Computed values

- bare Ag(111), surface Ag atom (bonded to 9 Ag, and to N of the adsorbate; level with the adsorbate-free surface's top heavy atom; one of 2 alike) beside the adsorbed product of the step N2H4 → NHNH2* + H* (N2H4 dissociates at a bond to H), coverage 0.87 per nm²: RPBE ΔSCF on r²SCAN+rVV10 geometries (remark: the product may have lower forms) core-level Ag 3d5/2 binding energy (from the Fermi level, calibrated to one measured line) 368.07 eV, core-level Ag 3d5/2 binding-energy shift (relative to the substrate's own line) -0.24 eV